At the HSE06-D3(BJ) on r2SCAN+rVV10 geometries level, one H2O molecule on free-standing monolayer h-BN with a triangular nine-atom hole (six B and three N) whose 9 rim atoms each carry one H (in its physisorption well on the way out) shows a theoretical gap between the filled and empty levels at Γ (in a periodic sheet of 96 atoms) of 5.20 eV.
According to r2SCAN+rVV10, one H2 molecule on free-standing monolayer 1H-MoS2 with two S vacancies, one in each face and as close as they can be (at the transition state for passing through) (remark: the gas bonds to the opening on its way, and may stay there; the molecule splits and forms again on the way; the molecule can also react with the sheet) has a theoretical gap between the filled and empty levels at Γ (in a periodic sheet of 79 atoms) of 0.58 eV.